DFT results

formula & symmetry & system & theory & result \\
\hline
MnPd2 & Pnma, No. 62 & neutral V_Pd center (site 1 of 2), 24-atom simulation cell & PBEsol & electronic density of states near the Fermi level (within about 0.4 eV) 0.520 states/eV per atom; net spin magnetisation per cell 0.028 μ_B; largest atomic spin magnetic moment 3.827 μ_B \\
Si2CGe & Pmm2, No. 25 & neutral V_C center (site 3 of 3), 32-atom simulation cell & PBEsol & electronic density of states near the Fermi level (within about 0.4 eV) 0.189 states/eV per atom \\
MnB2 (manganese diboride) & P6/mmm, No. 191 & Cr_Mn center, on 1 of 8 sublattice sites & PBEsol & electronic density of states near the Fermi level (within about 0.4 eV) 0.292 states/eV per atom; DOS spin polarization near E_F -15.58 %; net spin magnetisation per cell 0.415 μ_B; largest atomic spin magnetic moment 2.135 μ_B \\
Pd2Ni2GeSi3 & Pm, No. 6 & - & r²SCAN & electronic density of states near the Fermi level (within about 0.4 eV) 0.288 states/eV per atom \\
α-titanium & - & Zr_Ti center, on 1 of 36 sublattice sites & optB88-vdW & electronic density of states near the Fermi level (within about 0.4 eV) 1.289 states/eV per atom \\
TaNbSeSTe2 & P3m1, No. 156 & P_S center (next to 3 Nb), on 1 of 6 sublattice sites & optB88-vdW & electronic density of states near the Fermi level (within about 0.4 eV) 0.723 states/eV per atom \\
Mn2RuPtP2 & Pmn21 & Co substituting for Mn (3-fold site), 25% Co & WC & electronic density of states near the Fermi level (within about 0.4 eV) 0.515 states/eV per atom; DOS spin polarization near E_F -22.58 %; net spin magnetisation per cell 9.979 μ_B; largest atomic spin magnetic moment 3.051 μ_B \\
CrTiHfN3 & Imm2, No. 44 & - & r²SCAN & electronic density of states near the Fermi level (within about 0.4 eV) 0.326 states/eV per atom; DOS spin polarization near E_F -16.38 %; largest atomic spin magnetic moment 2.790 μ_B \\